[r2SCAN] beta-Si3N4 in P63/m, defect pair of a Hf-on-Si substitution and a P-on-Si substitution (Hf_Si–P_Si), in its lowest form at each charge (remark: its two charges lie on unlike sites or axes; not checked against measurements): trap level E_t − E_v (-1/-3) = 3.90 eV, pressure coefficient of the (-1/-3) transition level relative to the valence band maximum = 7 meV/GPa, pressure coefficient of the energy separation from the (-1/-3) level up to the CBM = 7 meV/GPa
[DD-r2SCAN] C in Fd-3m, Al on C's site next to Al on C's site, in its lowest form at each charge: trap level E_t − E_v (+1/0) = 0.66 eV, pressure coefficient of the (+1/0) transition level relative to the valence band maximum = 2 meV/GPa, pressure coefficient of the energy separation from the (+1/0) level up to the CBM = 4 meV/GPa
[r2SCAN+rVV10 with HSE06 band edges] zinc-blende InSb in F-43m, Ir on In's site (remark: an unsure finite-size correction; spin-orbit coupling matters here, and is left out; less sure for a partly filled d or f shell; this method missed its lab check): trap level E_t − E_v (+1/0) = 0.24 eV, trap depth E_c − E_t (+1/0) = 0.12 eV
[HSE06] InAl7N8 in Cm, Li on In's site, an ordered alloy (remark: a charge may not be stable; the host's gap may be too narrow): trap level E_t − E_v (+4/+1) = 0.07 eV, trap depth E_c − E_t (+4/+1) = 4.47 eV
[DD-RSH-CAM] rhombohedral BaTiO3 in R3m, N on O's site (remark: this method missed its lab check): trap level E_t − E_v (+4/+3) = 1.82 eV, trap depth E_c − E_t (+4/+3) = 3.37 eV, trap level E_t − E_v (+3/+2) = 2.29 eV, trap depth E_c − E_t (+3/+2) = 2.90 eV, trap level E_t − E_v (+2/-1) = 2.42 eV, trap depth E_c − E_t (+2/-1) = 2.78 eV
[DD-RSH-CAM] ceria (CeO2), substitutional lead on the cerium site (remark: spin-orbit coupling matters here, and is left out; r2SCAN misplaces the host's 4f levels; a charge may not be stable): trap level E_t − E_v (+3/+2) = 1.23 eV, trap depth E_c − E_t (+3/+2) = 3.90 eV
[r2SCAN] GaAs, defect pair of a S-on-As substitution and an interstitial H atom (S_As–H_i), net spin 0 μB at charge +2 and 1 μB at charge +1, in a metastable form at charge +2 (remark: one charge is never the lowest (negative U); the pair isn't bound at some charges; this method missed its lab check): trap level E_t − E_v (+2/+1) = 0.27 eV, trap depth E_c − E_t (+2/+1) = 0.69 eV
[DD-r2SCAN] alpha-quartz SiO2 in P3221, defect pair of a P-on-Si substitution and a Si vacancy defect (P_Si–Vac_Si), net spin 0 μB at charge -1 and 1 μB at charge -2 (remark: one charge is never the lowest (negative U)): trap level E_t − E_v (-1/-2) = 6.86 eV, trap depth E_c − E_t (-1/-2) = 3.72 eV
[dielectric-dependent range-separated hybrid r2SCAN] F on Se's site in free-standing monolayer GeSe (puckered) (remark: such values missed their lab check): trap level E_t − E_v (+1/0) = 1.08 eV, trap depth E_c − E_t (+1/0) = 1.57 eV, ε(+1/0) vs. vacuum = -4.43 eV
[HISS] β-Ga2O3, defect pair of an Al-on-Ga substitution and an O vacancy defect (Al_Ga–Vac_O), on the Ga site with 6 O neighbours at a mean 2.00 Å and the O site with 4 Ga neighbours at a mean 2.01 Å, net spin 0 μB at charge +2 and 1 μB at charge +1, in a metastable form at charge +1 (remark: one charge is never the lowest (negative U); it has rearranged away from the named sites; the pair isn't bound at some charges; this method missed its lab check): trap level E_t − E_v (+2/+1) = 4.74 eV, trap depth E_c − E_t (+2/+1) = 0.66 eV
[r2SCAN with HSE06 band edges] hexagonal La2O3 in P-3m1, interstitial Co (remark: a lower state may be missing; less sure for a partly filled d or f shell; r2SCAN misplaces the host's 4f levels; the host's gap may be too narrow): trap level E_t − E_v (+3/+2) = 1.18 eV, trap depth E_c − E_t (+3/+2) = 4.10 eV, trap level E_t − E_v (+2/+1) = 2.21 eV, trap depth E_c − E_t (+2/+1) = 3.07 eV, trap level E_t − E_v (+1/-1) = 3.89 eV, trap depth E_c − E_t (+1/-1) = 1.39 eV
[HSE06] monoclinic Al7ScN8 in Cm, Br-on-N substitution (Br_N), an ordered alloy, on the 2a site with 4 Al neighbours at a mean 1.94 Å (remark: not converged with the cell's size; a charge may not be stable; the host's gap may be too narrow): trap level E_t − E_v (0/-1) = 5.33 eV, trap depth E_c − E_t (0/-1) = 0.02 eV
[r2SCAN with HSE06 band edges + a hydrogenic model with r2SCAN's band mass] normal spinel Al2MgO4, interstitial K atom (K_i) (remark: a lower state may be missing; the host's gap may be too narrow): trap level E_t − E_v (+1/0) = 7.10 eV, trap depth E_c − E_t (+1/0) = 0.08 eV
[r2SCAN] GaN, defect pair of a Mg-on-Ga substitution and a Zn-on-Ga substitution (Mg_Ga–Zn_Ga), in its lowest form at each charge (remark: its two charges lie on unlike sites or axes; not checked against measurements): trap level E_t − E_v (0/-1) = 0.22 eV, pressure coefficient of the (0/-1) transition level relative to the valence band maximum = 2 meV/GPa, pressure coefficient of the energy separation from the (0/-1) level up to the CBM = 33 meV/GPa
[r2SCAN with HSE06 band edges] tausonite (TiSrO3), Ag-on-Ti substitution (Ag_Ti) (remark: less sure for a partly filled d or f shell; a charge may not be stable; the host's gap is unsure): trap level E_t − E_v (+1/0) = 1.16 eV, trap depth E_c − E_t (+1/0) = 2.17 eV, trap level E_t − E_v (0/-1) = 1.22 eV, trap depth E_c − E_t (0/-1) = 2.11 eV
[HSE06] rutile TiO2 in P42/mnm, Na on Ti's site (remark: the host's gap is unsure): trap level E_t − E_v (+1/-1) = 0.72 eV, trap depth E_c − E_t (+1/-1) = 2.70 eV, trap level E_t − E_v (-1/-3) = 0.82 eV, trap depth E_c − E_t (-1/-3) = 2.60 eV
[HSE06 + a hydrogenic model with r2SCAN's band mass] cubic Al3GaP4 in P-43m, Be-on-Ga substitution (Be_Ga), an ordered alloy (remark: not checked against measurements): trap level E_t − E_v (0/-1) = 0.12 eV, trap depth E_c − E_t (0/-1) = 2.19 eV
[HSE06] m-ZrO2, defect pair of a Ti-on-Zr substitution and a native O interstitial (Ti_Zr–O_i), in its lowest form at each charge (remark: not checked against measurements): trap level E_t − E_v (0/-2) = 2.40 eV, pressure coefficient of the (0/-2) transition level relative to the valence band maximum = -15 meV/GPa, pressure coefficient of the energy separation from the (0/-2) level up to the CBM = 11 meV/GPa
[DD-r2SCAN] monoclinic HfO2, defect pair of an interstitial H atom and a native O interstitial (H_i–O_i), net spin 1 μB at charge -2 and 0 μB at charge -3, in a metastable form at charge -2 (remark: one charge is never the lowest (negative U); the pair isn't bound at some charges): trap level E_t − E_v (-2/-3) = 3.32 eV, trap depth E_c − E_t (-2/-3) = 3.26 eV
[HSE06] rhombohedral TiZrPb2O6 in R3m, Fe-on-Pb substitution (Fe_Pb), on the 3a site with 9 O neighbours at a mean 2.77 Å (remark: not converged with the cell's size; a lower state may be missing; less sure for a partly filled d or f shell; a charge may not be stable; the carriers may be the host's own; the host's gap is unsure; this method missed its lab check): trap level E_t − E_v (-1/-2) = 3.26 eV, trap depth E_c − E_t (-1/-2) = 0.66 eV
[r2SCAN+rVV10 on r2SCAN geometries] interstitial Ir in amorphous GeSe2, mean over cells' lowest sites (remark: not checked against measurements; a learned potential made the glass; the guest binds to a flaw of the glass in some cells): trap level E_t − E_v (+1/0) = 0.52 eV, trap level E_t − E_v (0/-1) = 0.62 eV
[HSEsol] cuprite (Cu2O), defect pair of a Na-on-Cu substitution and a Zn-on-Cu substitution (Na_Cu–Zn_Cu), in its lowest form at each charge (remark: not checked against measurements): trap level E_t − E_v (0/-1) = 1.82 eV, pressure coefficient of the (0/-1) transition level relative to the valence band maximum = -7 meV/GPa, pressure coefficient of the energy separation from the (0/-1) level up to the CBM = 30 meV/GPa
[r2SCAN+rVV10 with HSE06 band edges] rhombohedral Bi3SbTe6 in R-3m, Si-on-Te substitution (Si_Te), an ordered alloy, on the 6c site with 3 Bi neighbours at a mean 3.07 Å (remark: spin-orbit coupling matters here, and is left out; this method missed its lab check): trap level E_t − E_v (0/-2) = 0.28 eV, trap depth E_c − E_t (0/-2) = 0.42 eV
[HSE06] 2H-MoS2 in P63/mmc, interstitial H atom (H_i), net spin 1 μB at charge 0 and 0 μB at charge -1: trap level E_t − E_v (0/-1) = 1.15 eV, trap depth E_c − E_t (0/-1) = 0.18 eV
[rev-vdW-DF2] Si-for-Sn substitution in suspended single-layer SnS with puckered (phosphorene-like) structure (remark: the same atoms are lower as another defect; an unsure charge correction; such values missed their lab check): trap level E_t − E_v (0/-2) = 2.01 eV, trap depth E_c − E_t (0/-2) = -0.51 eV, ε(0/-2) vs. vacuum = -2.78 eV
[r2SCAN] ZrHfO4 in Pc, Hf vacancy defect (Vac_Hf), net spin 1 μB at charge -3 and 0 μB at charge -4 (remark: one charge is never the lowest (negative U); this method missed its lab check): trap level E_t − E_v (-3/-4) = 0.99 eV, trap depth E_c − E_t (-3/-4) = 3.48 eV
[HSE06] 4H-SiC in P63mc, Al on Si's site next to Al on Si's site, on the hexagonal site of Si and the hexagonal site of Si, net spin 1 μB at charge -1 and 0 μB at charge -2 (remark: the pair isn't bound at some charges): trap level E_t − E_v (-1/-2) = 0.82 eV, trap depth E_c − E_t (-1/-2) = 2.32 eV
[HSE06] orthorhombic Si2N2O in Cmc21, defect pair of a C-on-N substitution and a P-on-Si substitution (C_N–P_Si), in its lowest form at each charge (remark: its two charges lie on unlike sites or axes; not checked against measurements): trap level E_t − E_v (+1/0) = 1.40 eV, pressure coefficient of the (+1/0) transition level relative to the valence band maximum = 7 meV/GPa, pressure coefficient of the energy separation from the (+1/0) level up to the CBM = 51 meV/GPa
[r2SCAN with HSE06 band edges + a hydrogenic model with r2SCAN's band mass] monoclinic Al3YN4 in Cm, interstitial Li atom (Li_i), an ordered alloy (remark: a lower state may be missing; the host's gap may be too narrow): trap level E_t − E_v (+1/0) = 3.67 eV, trap depth E_c − E_t (+1/0) = 0.04 eV
[HSE06] zinc-blende GaSb in F-43m, Br on Sb's site (remark: an unsure finite-size correction; not converged with the cell's size; spin-orbit coupling matters here, and is left out): trap level E_t − E_v (+1/0) = 0.85 eV, trap depth E_c − E_t (+1/0) = 0.03 eV
[r2SCAN+rVV10 with HSE06 band edges] Ge4SeS3 in P-1, Si on Se's site, an ordered alloy: trap level E_t − E_v (0/-2) = 0.62 eV, trap depth E_c − E_t (0/-2) = 1.00 eV
[r2SCAN with HSE06 band edges] α-quartz GeO2 in P3121, interstitial Ni atom (Ni_i) (remark: a lower state may be missing; less sure for a partly filled d or f shell; an unsure finite-size correction; the host's gap may be too narrow): trap level E_t − E_v (+2/+1) = 3.03 eV, trap depth E_c − E_t (+2/+1) = 2.45 eV